Calculated properties

SiSbTe3 in R-3, #148
functional: r2SCAN+D3(BJ)
effective mass of electrons: 0.14 m_e

ZnSiN2 in R-3m, #166, uniaxial strain ∥ [0001]: +1.6%
functional: PBEsol+D3(BJ)
effective mass of electrons: 0.45 m_e

CsAu2RhCl6 in R-3
functional: r²SCAN
effective mass of electrons: 1.52 m_e

SrInGeH in P3m1, #156
functional: HISS
effective mass of electrons: 0.25 m_e

Sr3Ca3PbS8 in R-3m
functional: r2SCAN+rVV10
effective mass of electrons: 0.28 m_e

HgZn4S2Se3 in R3m, #160
functional: LDA
effective mass of electrons: 0.07 m_e

BaCaTiSnO6 in F-43m, #216
functional: MS2
remark: doubtful
effective mass of electrons: 3.36 m_e

AlSbSiSe in P3m1, #156
functional: LDA
effective mass of electrons: 0.16 m_e

Li4NI in P4/nmm, #129
functional: LAK
effective mass of electrons: 0.34 m_e

KBaHgBi in F-43m, #216
functional: WC
effective mass of electrons: 0.16 m_e

LiThNTe in R-3m, #166
functional: WC
effective mass of electrons: 0.44 m_e

Sb6O8S in R-3, #148
functional: r²SCAN
effective mass of electrons: 0.75 m_e

BiSb3S4Te2 in Cm, #8
functional: HSE06+D3(BJ)
effective mass of electrons: 0.50 m_e

Al2TaNbO8 in Imm2, #44
functional: MN15-L
effective mass of electrons: 1.61 m_e

Ba2MgF6 in I4/mmm, #139
functional: PBEsol+D3
remark: doubtful
effective mass of electrons: 0.64 m_e

RaAuTeF in P4/nmm
functional: LDA
remark: doubtful: the gap is so narrow that the bands may be inverted
effective mass of electrons: 0.30 m_e

Rb2Be2Br5Cl in Cm
functional: GGA-PBEsol
effective mass of electrons: 0.37 m_e

KTlCu4Nb2S8 in Pm
functional: r²SCAN
effective mass of electrons: 0.85 m_e

Ba2Mg2P2O in I4/mmm
functional: GGA-PBEsol
effective mass of electrons: 0.15 m_e

TaNbO2I4 in Cm, #8
functional: rVV10
remark: doubtful
effective mass of electrons: 0.91 m_e

Al7P2AsSb4 in R3m, #160
functional: mBEEF
effective mass of electrons: 0.18 m_e

LiCaN in P4_2/mmc, #131
functional: GGA-PBEsol
effective mass of electrons: 0.28 m_e

BaLi2SiTe3Se in Cm, #8
functional: HSE06
effective mass of electrons: 0.35 m_e

LiNiBr4 in I-4, #82
functional: r²SCAN
remark: not the ground state; doubtful
effective mass of electrons: 2.76 m_e

MgCdZnO3 in R3m
functional: r²SCAN
effective mass of electrons: 0.23 m_e

SrBi2Al2O7 in R32, #155
functional: r²SCAN
effective mass of electrons: 0.87 m_e

Sr2ScBiO6 in R-3, #148
functional: GGA-PBEsol
effective mass of electrons: 0.64 m_e

BaSr3H6Br2 in Cm, #8
functional: GGA-PBEsol
remark: doubtful
effective mass of electrons: 0.51 m_e

Pb2BiNbO6 in C2/m, #12
functional: GGA-PBEsol
effective mass of electrons: 0.44 m_e

In3Al5P6As2 in R3m
functional: GGA-PBEsol
effective mass of electrons: 0.35 m_e

Cs4GaI5 in I4
functional: r²SCAN
remark: doubtful
effective mass of electrons: 0.77 m_e

RbYTe2 in P-3m1
functional: GGA-PBEsol
effective mass of electrons: 0.49 m_e